Calculated properties

Compound	Symmetry	System	Functional	Remark	Result
B4 ZnO	-	sodium-vacancy pair (Na_Zn–v_O)	r²SCAN	-	(+/−) charge transition level above the VBM 1.19 eV
SnMg₆O₈	Fm-3m, No. 225	cobalt substituting for tin	r2SCAN with HSE06 band edges	The perfect crystal gains by a distortion that a defect or a carrier set off in another calculation, so it is probably unstable at 0 K, and these numbers are for the undistorted form; Its formation energy is below zero at every Fermi level, so either the crystal takes up this defect in bulk, or a competing phase that would limit it isn't listed	(+/0) charge transition level above the VBM 0.96 eV; (+/0) charge transition level below the CBM 4.61 eV; (0/−) charge transition level above the VBM 2.56 eV; (0/−) charge transition level below the CBM 3.01 eV; (−/2−) charge transition level above the VBM 5.27 eV; (−/2−) charge transition level below the CBM 0.30 eV
C49 HfGe₂	-	(001) facet, top layer a half-occupied layer of HfGe₂, then HfGe₂	r²SCAN	-	Δz of surface Hf (positive away from the slab center) -0.23 Å
SiS2-type BeI₂	-	selenium substituting for iodine	r2SCAN+rVV10 with HSE06 band edges	-	ZPL position for electron capture by a center of charge 0 3.05 eV; dFC (electron capture, initial charge state 0) 0.58 eV; average phonon energy for electron capture in charge state 0 44 meV; classical ΔEb for nonradiative electron capture at charge 0 2.66 eV; luminescence band maximum for radiative capture of an electron by the defect with charge 0 2.48 eV; free-to-bound emission linewidth at 300 K (electron capture in charge state 0) 0.45 eV
InGaZnO4	P2/m	Be migration by the interstitial mechanism, ordered crystalline, charge +2	r²SCAN	-	migration energy along [0 1 0] 1.14 eV; upper bound on the migration barrier in the (0 0 1) plane 1.38 eV; Em (3D, upper bound) 3.56 eV
PdCuSbS₃	P2₁2₁2₁, No. 19	palladium on the antimony site	DD-RSH-CAM	-	(0/−) charge transition level above the VBM 0.34 eV; (0/−) charge transition level below the CBM 1.08 eV
rhombohedral B₄C	-	missing carbon atom, Wyck. 3a, frac. coords. 0 0 0	r2SCAN with HSE06 band edges	-	zero-phonon line for hole capture in charge state -1 1.59 eV; relaxation energy E_rel (hole capture, initial charge -1) 0.16 eV; mean energy of the phonons coupled to hole capture by a centre of charge -1 81 meV; lower bound on the HR factor for hole capture at charge -1 2.0; classical NMP hole-capture barrier (initial charge state -1) 3.16 eV; PL band maximum ħω_max for radiative capture of a VBM hole in charge state -1 1.43 eV
PdLaAs	P6₃/mmc, No. 194	(0001) facet, top layer a half-occupied layer of La, then PdAs	r²SCAN	-	Δz of surface La (positive away from the slab center) -0.38 Å